First-principles data

r2SCAN predicts that Cd3N4Ti5 (space group P63/mmc) has a crystal density of 6.82 g/cm3, an energy above the lowest-energy combination of other phases of 20 meV per atom, a cohesive energy of 5.16 eV/atom and a total density of states (TDOS) at EF of 0.51 per eV per atom.
r2SCAN gives As2CCa5 (space group P212121) a crystal density of 2.88 g/cm3, an energy above the lowest-energy combination of other phases of 174 meV per atom and a cohesive energy of 3.73 eV/atom.
r2SCAN+rVV10 predicts that B2O2S (space group P21/c) has a crystal density of 1.96 g/cm3, an energy above the lowest-energy combination of other phases of 73 meV per atom and a cohesive energy of 6.08 eV/atom.
r2SCAN+rVV10 predicts that RhS4V (space group P1) has a crystal density of 4.70 g/cm3, an energy above the lowest-energy combination of other phases of 49 meV per atom, a cohesive energy of 4.63 eV/atom and a total density of states (TDOS) at EF of 0.23 per eV per atom.
r2SCAN+rVV10 gives silicon monoselenide (SiSe) (space group P-1) a crystal density of 3.59 g/cm3.
PBEsol predicts that Li2Mo3N6V (space group Cm) has a crystal density of 6.71 g/cm3, an energy above the lowest-energy combination of other phases of -60 meV per atom and a total density of states (TDOS) at EF of 0.43 per eV per atom.
r2SCAN+rVV10 gives Bi2NiS6Si (space group P-1) a crystal density of 5.46 g/cm3, an energy above the lowest-energy combination of other phases of 86 meV per atom and a cohesive energy of 3.80 eV/atom.
r2SCAN+rVV10 predicts that AlS3Ti (space group Cm) has a crystal density of 3.13 g/cm3, an energy above the lowest-energy combination of other phases of 28 meV per atom, a cohesive energy of 5.02 eV/atom and a total density of states (TDOS) at EF of 0.26 per eV per atom.
r2SCAN+rVV10 gives Ba4P2Te (space group I-42d) a crystal density of 4.95 g/cm3, an energy above the lowest-energy combination of other phases of -30 meV per atom and a cohesive energy of 4.17 eV/atom.
r2SCAN predicts that PdZrO3 (space group P21) has a crystal density of 6.93 g/cm3, an energy above the lowest-energy combination of other phases of 61 meV per atom, a cohesive energy of 6.08 eV/atom and a total density of states (TDOS) at EF of 0.05 per eV per atom.
r2SCAN predicts that Ba2MoN2 (space group P21212) has a crystal density of 4.66 g/cm3, an energy above the lowest-energy combination of other phases of 61 meV per atom, a cohesive energy of 4.66 eV/atom and a total density of states (TDOS) at EF of 0.14 per eV per atom.
r2SCAN predicts that Ge2HfN5Y (space group P21/c) has a crystal density of 6.29 g/cm3, an energy above the lowest-energy combination of other phases of 66 meV per atom and a cohesive energy of 5.63 eV/atom.
r2SCAN predicts that Cu2IrO5Sr2 (space group C2/c) has a crystal density of 6.92 g/cm3, an energy above the lowest-energy combination of other phases of 87 meV per atom, a cohesive energy of 4.89 eV/atom and a total density of states (TDOS) at EF of 0.33 per eV per atom.
r2SCAN+U predicts that Ni3O4 (space group Cmmm) has a crystal density of 5.75 g/cm3.
r2SCAN gives Ca3Sb (space group P42/n) a crystal density of 2.94 g/cm3, an energy above the lowest-energy combination of other phases of 47 meV per atom, a cohesive energy of 2.95 eV/atom and a total density of states (TDOS) at EF of 0.36 per eV per atom.
r2SCAN+rVV10 gives SeTa (space group P21/m) a crystal density of 10.61 g/cm3, an energy above the lowest-energy combination of other phases of 26 meV per atom and a total density of states (TDOS) at EF of 0.40 per eV per atom.